First-principles data

Hf3ZrSe8 (P2/m), sheet, 1 layer by PBE+D3(BJ) → ionization energy 5.47 eV
(112̄0)-oriented Na₂PdC₂ surface (P3̄m1), slab thickness = 8.9 Å by r²SCAN → ionization energy 3.74 eV
Ga3As2Sb (Cc), (010) surface, 3.6 Å film by HSE06@PBE → ionization energy 5.50 eV
(112̄0)-oriented In₂CS surface (P3m1), slab thickness = 5.7 Å by rSCAN → ionization energy 4.91 eV
rutile GeO2 (P42/mnm), (100) surface, 4.4 Å film by LDA → ionization energy 8.87 eV
2H-SnS₂ (P3̄m1), atomically thin sheet, 3 layers thick by PBE+D3(BJ) → ionization energy 6.67 eV; vs experimental value: SnS2 (P-3m1): ionisation energy 6.44 eV (single crystal, 300 K, slight surface contamination, possible band bending, XPS)
(112̄0)-oriented SnSi₂ surface (P3m1), 8.3 Å thick hydrogen-passivated film by r2SCAN+rVV10 → ionization energy 4.77 eV
VOCl (Pmmn), atomically thin sheet, 2 layers thick by r²SCAN → ionization energy 5.58 eV
zinc-blende SiGe (F-43m), (110) surface, 5.9 Å film, hydrogen-capped by BLYP → ionization energy 4.63 eV
Ga₃Te₂Se, atomically thin sheet by PBEsol+D3 → ionization energy 5.15 eV
InSe (R3m), atomically thin sheet, 3 layers thick by HSE06 → ionization energy 5.87 eV
(112̄0)-oriented Al₂NP surface (R3m), slab thickness = 8.6 Å by rSCAN → ionization energy 5.22 eV
(100)-oriented Pb₆S₃SeTe₂ surface (C2/m), slab thickness = 13.2 Å by HSE06 → ionization energy 5.00 eV
Bi₃SbTe₆, atomically thin sheet by PBEsol → ionization energy 5.27 eV
Zr₂TiSe₆, atomically thin sheet by RPBE → ionization energy 5.44 eV
matlockite (PbFCl) (P4/nmm), (100) slab, slab thickness = 8.1 Å by PBEsol → ionization energy 6.74 eV